DFT results

Formula	System	Theory	Remark	Result
SiO2 on Si(110)	Si dangling bond (backed by three Si, a centre of the Pb family) near the interface, 0.8 Å into the Si from interface 2, total charge 0, reaction: Si• + H2 → Si-H + H	HSE06 + transition-state theory with a kT/h prefactor	one path at one site in one model; the released atom ends up bonded, not free; this method missed its lab check	order of magnitude, log10(k/s⁻¹), of the forward rate with zero-point vibrational energy correction at 125 °C 1.4; order of magnitude, log10(k/s⁻¹), of the forward rate with zero-point vibrational energy correction at 400 °C 6.3; log10 of the ZPE-corrected reverse rate constant in s⁻¹ at 125 °C 10.2; log10 of the ZPE-corrected reverse rate constant in s⁻¹ at 400 °C 11.5
N vacancy in the near-interface region of Si₃N₄ on polar-face GaN	1.4 Å into the amorphous Si3N4 from interface 2, the N face, (000-1), of GaN against Si3N4, total charge +1, reaction: the N vacancy + H2 → 2 H on its cations	r2SCAN + transition-state theory with a kT/h prefactor	one path at one site in one model; the bonds that change differ from those named; the reactants have a lower arrangement; not checked against measurements	order of magnitude, log10(k/s⁻¹), of the forward rate with zero-point vibrational energy correction at 125 °C 4.5; order of magnitude, log10(k/s⁻¹), of the forward rate with zero-point vibrational energy correction at 400 °C 8.2
a regular Si-O bond near the interface of SiO2 on Si0.75Ge0.25(001) strained to Si	0.6 Å into the Si0.75Ge0.25 from interface 1, total charge 0, reaction: Si-O + H2O → Si-OH + H-O	HISS + transition-state theory with a kT/h prefactor	one path at one site in one model; not checked against measurements	order of magnitude, log10(k/s⁻¹), of the forward rate with zero-point vibrational energy correction at 125 °C -6.9; order of magnitude, log10(k/s⁻¹), of the forward rate with zero-point vibrational energy correction at 400 °C 1.4
Si_3≡C• defect near the interface of SiO₂ on the polar faces of 4H-SiC	0.8 Å into the 4H-SiC from interface 2, the C face, (000-1), of 4H-SiC against SiO2, total charge +1, reaction: among the atoms of C-H + H in a bond of the channel, a step that breaks C-H and Si-H and forms C-H and C-Si	HISS + transition-state theory with a kT/h prefactor	one path at one site in one model; a more direct path may be much lower; the reactants have a lower arrangement; the same calculation in HSE06 missed its lab check	order of magnitude, log10(k/s⁻¹), of the forward rate with zero-point vibrational energy correction at 125 °C 3.7; order of magnitude, log10(k/s⁻¹), of the forward rate with zero-point vibrational energy correction at 400 °C 7.7
regular Al-O bond near the interface of Al2O3 on As-terminated In0.5Ga0.5As(001)	1.0 Å into the amorphous Al2O3 from interface 1, the upper As-terminated (001) face of In0.5Ga0.5As against Al2O3, total charge 0, reaction: Al-O + H2O → Al-OH + H-O	r2SCAN+rVV10 + transition-state theory with a kT/h prefactor	one path at one site in one model; the bonds that change differ from those named; the reactants have a lower arrangement; not checked against measurements	order of magnitude, log10(k/s⁻¹), of the forward rate with zero-point vibrational energy correction at 125 °C 1.9; order of magnitude, log10(k/s⁻¹), of the forward rate with zero-point vibrational energy correction at 400 °C 6.6
an O vacancy near the interface of amorphous Al2O3 on bixbyite In2O3(001)	0.0 Å into the amorphous Al2O3 from interface 2, total charge 0, reaction: the O vacancy + H2 → 2 H on its cations	HISS + transition-state theory with a kT/h prefactor	one path at one site in one model; not checked against measurements	order of magnitude, log10(k/s⁻¹), of the forward rate with zero-point vibrational energy correction at 125 °C 9.4; order of magnitude, log10(k/s⁻¹), of the forward rate with zero-point vibrational energy correction at 400 °C 11.1; log10 of the ZPE-corrected reverse rate constant in s⁻¹ at 125 °C 3.4; log10 of the ZPE-corrected reverse rate constant in s⁻¹ at 400 °C 7.5
a Si dangling bond (backed by three Si) near the interface of HfO2/SiO2 on Si(001)	0.4 Å into the Si from interface 1, the upper (001) face of Si against SiO2, total charge 0, reaction: Si-H → bare Si + H in a nearby bond	RPBE + transition-state theory with a kT/h prefactor	one path at one site in one model; the same calculation in HSE06 missed its lab check	order of magnitude, log10(k/s⁻¹), of the forward rate with zero-point vibrational energy correction at 125 °C -15.3; order of magnitude, log10(k/s⁻¹), of the forward rate with zero-point vibrational energy correction at 400 °C -3.6
an O vacancy near the interface of amorphous HfO2 on amorphous In3GaZn2O8	1.4 Å into the amorphous HfO2 from interface 2, total charge +2, reaction: H in the O vacancy + H on a nearby anion → the vacancy + H2	r2SCAN + transition-state theory with a kT/h prefactor	one path at one site in one model; the H2 is bound to the site; an end point may not be fully relaxed; may include a change elsewhere in the stack; the path dips below its start; not checked against measurements	order of magnitude, log10(k/s⁻¹), of the forward rate with zero-point vibrational energy correction at 125 °C -1.6; order of magnitude, log10(k/s⁻¹), of the forward rate with zero-point vibrational energy correction at 400 °C 4.5